When NiSeTe (P2₁3) is calculated with DFT (r2SCAN) (remark: doubtful: the k-mesh, or the interpolation on it, may be too coarse), the ⟨dNN⟩ is 2.541 Å, the shortest Ni–X distance (X in the first shell) is 2.514 Å and the longest Ni–neighbour distance in the first coordination sphere is 2.596 Å.

We ran DFT-PBEsol on Sc₄SeTe₂ (R-3m) (under biaxial strain of +1% in the (11-20) plane, other dimensions fixed) and found that its ⟨dNN⟩ is 2.825 Å, its shortest Se–X distance (X in the first shell) is 2.691 Å and its longest Se–neighbour distance in the first coordination sphere is 2.701 Å.